Task: estimate the HSE06 hybrid DFT result for In₄SbP₃ (space group Cm).
Answer: computed band gap 0.47 eV

Task: estimate the PBEsol+D3 result for Be2Zn2STe3 (space group P-4m2).
Answer: computed band gap 1.20 eV

Task: estimate the HSE06 hybrid DFT result for GeSi₃ (space group R-3) (+0.5% uniaxial strain parallel to [0001]) (remark: doubtful).
Answer: computed band gap 0.28 eV

Q: What does HSE06 hybrid DFT give for BeCdSn₂As₄ (space group I-4)?
A: The computed band gap is 0.80 eV.